Simulation summary

PBEsol on HSE06 geometries run on Si, nearest-neighbor V_Si–Bi_Si pair, charge 0, spin 1/2, about Cs symmetry, nucleus: Si with 4 Si at 2.36 Å, 3.83 Å from the atom with the most spin, mean of 2 alike (remark: the ground state is unsure; may be spin-contaminated; the isotropic part lacks core polarization) finished: isotropic ²⁹Si hyperfine coupling a = -13.2 MHz, axial ²⁹Si hyperfine coupling b (A∥ = a + 2b) = -3.23 MHz
DD-r2SCAN run on indium gallium zinc oxide InGaZnO4 (space group P2/m, monoclinic), nearest-neighbor V_Zn–Sn_In pair, with its cations ordered, on the In site with 6 O neighbours at a mean 2.19 Å, net spin 1 μB at charge 0 and 0 μB at charge -1 (remark: one charge is never the lowest (negative U); the carrier changes its orbital on the way; such barriers missed their lab check, and real ones can be far lower) finished: classical capture barrier from the configuration-coordinate curves (electron capture at charge 0) = 0.20 eV, Marcus capture barrier (electron capture at charge 0) = 0.27 eV, Marcus capture barrier (hole capture at charge -1) = 0.01 eV